Computed values

## hydroxylated monoclinic ZrO2(-111), with 4.5 bridging OH per nm², F atom (bonded to Hf; one of 2 alike) of intact adsorbed HfF4, coverage 0.75 per nm²
r2SCAN ΔSCF on r2SCAN+rVV10 geometries results
remark: not checked against measurements; a bond of the surface opens
F 1s BE shift (reference: F attached to Hf in HfF$_{4}$ vapor): -3.03 eV
F 1s BE shift, initial-state part (reference: F bonded to Hf in gas-phase HfF$_{4}$): -1.74 eV
electronic relaxation part of the fluorine 1s XPS shift, referenced to F attached to Hf in HfF$_{4}$ vapour: -1.29 eV

## clean (2×1)-reconstructed Si$_{0.5}$Ge$_{0.5}$(001) under −2.0% epitaxial strain, matched to Si, reaction Si2H6(g) → Si2H5* + H* (dissociative adsorption; Si2H5 goes to the Ge atom and H to the Si atom) at the two atoms of one dimer (bare Si and bare Ge), A = 2.36 nm² per surface cell
r2SCAN+rVV10 results
remark: one random arrangement of the alloy
R(Si-Ge) in the transition-state geometry, new bond: 2.86 Å
R(H-Si) in the transition-state geometry, new bond: 1.53 Å
TS bond length of the Si–H bond that is cleaved: 2.02 Å
lower bound on ν$_{imag}$ at the transition state: 148 cm-1

## CuAu-I ordered In$_{0.5}$Ga$_{0.5}$As (space group P-4m2, #115), complex of tellurium at the arsenic position and beryllium at the gallium position (Te$_{As}$–Be$_{Ga}$), ordered model with (001) planes alternately In and Ga (mostly random in practice), defect charge 0, symmetry Cs
r²SCAN results
⟨d(Be–As)⟩ (defect Be, 3 neighbors, 64-site cell, 1 k-point): 2.293 Å
total spin moment m$_{spin}$: 0 Bohr magnetons

## InP (F-43m) with Sn replacing 1.56% of the P atoms (3.1×10²⁰ cm⁻³), regular array of uncharged dopant atoms, r2SCAN+rVV10-optimized cell of the undoped host, spin-orbit effects omitted
r²SCAN results
remark: not checked against measurements; its carriers are neither clearly free nor bound; the valence band edge is ill-defined
doping-induced shift of the lowest level of the split valence band edge (majority spin): -0.172 eV
share of the majority-spin VBM spectral weight carried by the lowest split level: 46 %
doping-induced shift of the second-lowest level of the split valence band edge (majority spin): 0.227 eV
spectral weight of the next-to-lowest majority-spin level formed by the splitting of the top of the valence band: 53 %

## rhombohedral perovskite LAO, complex of hydrogen in an interstitial position and nitrogen at the oxygen position (H$_{i}$–N$_{O}$), most stable geometry for each charge state
HSE06 results
remark: rough, as the host's stress is far from linear; the pair may not be bound; a charge isn't stable at this strain; not checked against measurements
ε(0/-2) − E$_{VBM}$ for the lowest-energy orientation under [100] uniaxial stress at -1% strain: 5.066 eV

## HO$_{2}$⁻-mediated oxidation of the Si-Si bond of SiF$_{3}$-Si(GeH$_{3}$)$_{3}$ (cluster model for SiGe) in water, 3 further explicit waters, etchant at 1 mol/L, a second alternative to the lowest path found, multistep oxidation
r2SCAN-D4/SMD//B3LYP-D4 results
remark: this method missed its lab check; rough, as a constrained structure stands in for a saddle
activation free energy at 25 °C (largest rise from the reactants or any earlier minimum): 29.5 kJ mol⁻¹

## reaction NiCp2(g) → Ni(s) + 15/2 C(s) + 5/2 CH4(g)
optB88-vdW//rev-vdW-DF2 results
remark: this method missed its lab check, putting depositions too far uphill
electronic reaction energy ΔE$_{r}$: -5.64 eV
ΔG$_{rxn}$ (200 °C, each gas at 1 bar): -6.30 eV
ΔG$_{rxn}$ (300 °C, each gas at 1 bar): -6.43 eV
ΔG$_{rxn}$ (400 °C, each gas at 1 bar): -6.54 eV

## non-crystalline In-Zn oxide of metal composition In:Zn = 1:5, Zn atom (bonded to 4 O; 3.10 Å from the defect) at interstitial H (charge -1; as H on metal; nearest metals Zn at 1.7 Å, Zn at 1.7 Å, Zn at 2.9 Å, Zn at 3.1 Å and Zn at 3.2 Å)
LAK on r2SCAN geometries results
remark: such values missed their lab check; a learned potential made the glass; usually not the lowest form at this charge
QCC C_Q for Zn-67: 22.5 MHz

## interstitial O near the interface of HfO2 on Ge(001), 1.1 Å into the Ge from interface 1, the upper (001) face of Ge against HfO2, bonded to 2 Ge at charge +2, bonded to 1 Ge + 1 Hf at charge -2, Fermi level at the VBM of Ge, against O2 molecules
r²SCAN results
remark: one site in one model; includes a wider rearrangement of the stack; not converged with the cell's size; not checked against measurements
formation energy for a defect charge of +2: -3.05 eV
formation energy for a defect charge of +1: -2.49 eV
formation energy for a defect charge of 0: -2.79 eV

## the aqueous cleavage of the V-O bond of VO(OH)2-OVO(OH)2 (a cluster model of V2O5) by HF, 3 further explicit waters, etchant at 1 mol/L, a path on which the metal first binds the new group
LC-ωPBE-D3(BJ)/SMD//B3LYP-D4 results
remark: this method missed its lab check; the metal has fewer neighbors than in many solids, so may react far more easily than its film; the metal may hold too few waters; ωB97M-V's barriers on metals are below measured ones; forms with a further bridge, which can be much lower, were left out
activation free energy at 25 °C (largest rise from the reactants or any earlier minimum): 44.0 kJ mol⁻¹
common logarithm of the transition-state theory (TST) rate per bond per second in 1 molar etchant at 25 °C: 5.1

## (Sc, P) co-doped TiO$_{2}$ in the α-PbO$_{2}$ structure (1 Sc and 1 P on Ti sites per 16 f.u.), most stable of the configurations tested, unstressed, P1 space group
HSE06 on r2SCAN+rVV10 geometries results
remark: not checked against measurements; the α-PbO2-type cell's phonons weren't tested
calculated band gap: 4.3 eV

## the reaction Ta((CH3)3CN)(HN(CH3)2)(NH2)* → Ta((CH3)3CN)(NH2)* + HN(CH3)2* on N-terminated ε-TaN(10-11)
rev-vdW-DF2 results
remark: the saddle is mainly another motion than the bond's breaking
Ta-N separation at the saddle point for the dissociating bond: 4.25 Å
imaginary frequency of the transition state (magnitude, rigid slab): 74 cm-1
Bader charge on the adsorbate in the transition state (net): 0.38 e
ZPE correction to E$_{a}$,fwd: -0.07 eV